Simulation summary

Crystal  Symmetry  Case  Theory  Result
Sc3GaAlN5  Cm, No. 8  -  PBEsol  formation enthalpy -1.5 eV atom⁻¹
CuNi2O3  P-3m1, No. 164  -  PBE  volume per atom 9 Å^3/atom
AgGaCl2Br2  C2/m  -  rev-vdW-DF2  average distance from the Ag site to its 10 nearest neighbors 3.208 Å
TlGaBi2  P4/mmm  +0.8% uniaxial strain along [100]  LAK  electronic DOS in a window of about ±0.2 eV centered on the Fermi energy 0.482 states/eV per atom; strain energy per atom 0.179 meV atom⁻¹; uniaxial stress (tension positive) 0.213 GPa
AgCuBr2  R3m, No. 160  ε_[0001] = +2.25%, uniaxial  PBE  average lateral strain -0.950 %
Hg2Cd2SeSTe2  Pmm2, No. 25  -  Stillinger-Weber (force field)  Hill shear modulus 20.45 GPa; E_VRH 53.83 GPa; VRH Poisson's ratio 0.316; polycrystalline longitudinal sound velocity 3.322 km/s; aggregate shear-wave velocity V_S 1.723 km/s; θ_D^el 185.0 K
TaSiC2  R3m, No. 160  -  LDA (VWN)  calculated electronic band gap 0.0 eV
Zr2NbN3  P-3m1  +2% biaxial strain in the (0001) plane  PET-MAD-S 1.6 (machine-learned potential)  strain energy per atom 10.40 meV atom⁻¹; mean in-plane normal stress in the tension-positive convention 7.411 GPa